Simulation summary

With r2SCAN+rVV10, we obtain for NaReP2 (P6_3/mmc) a theoretical Kane energy at the minimum direct band gap of 2.28 eV. With HSE, we obtain for Ba2PtO (I4/mcm) an E_form of -1.61 eV atom⁻¹.